DFT results

FeMg2O4 (space group Cmmm) was studied in r2SCAN+U and HSE06, where its frequency of the highest polar LO mode equals 741 cm⁻¹.
Within r2SCAN and r2SCAN+rVV10, CdLuCsTe3 (space group Cmcm) is found to have a frequency of the highest polar LO mode of 178 cm⁻¹.
Within r2SCAN meta-GGA, K2C3O3N3H (space group Cmcm) is found to have a frequency of the highest polar LO mode of 3386 cm⁻¹.
Within r2SCAN meta-GGA, AuY3O6 (space group P-1) is found to have a frequency of the highest polar LO mode of 686 cm⁻¹.
Within r2SCAN and HSE06, UCuO4 (space group P2_1/c) is found to have a frequency of the highest polar LO mode of 852 cm⁻¹.
Within r2SCAN meta-GGA, Mg5CaSe6 (space group C2/m) is found to have a frequency of the highest polar LO mode of 323 cm⁻¹.
Within r2SCAN and r2SCAN+rVV10, In5CuSe8 (space group P-42m) is found to have a frequency of the highest polar LO mode of 236 cm⁻¹.
Ti2CsCl7 (space group P2/c) was studied in r2SCAN+U+rVV10 and HSE06, where its frequency of the highest polar LO mode equals 427 cm⁻¹.
Al2Te3 (space group Cc) was studied in r2SCAN and r2SCAN+rVV10, where its frequency of the highest polar LO mode equals 371 cm⁻¹.
Within r2SCAN and r2SCAN+rVV10, InBiTe (space group Pnma) is found to have a frequency of the highest polar LO mode of 177 cm⁻¹.
Within r2SCAN and r2SCAN+rVV10, BaLiSb (space group P6_3/mmc) is found to have a frequency of the highest polar LO mode of 348 cm⁻¹.
Within r2SCAN and r2SCAN+rVV10, ZnSb2F8 (space group C2/m) is found to have a frequency of the highest polar LO mode of 596 cm⁻¹.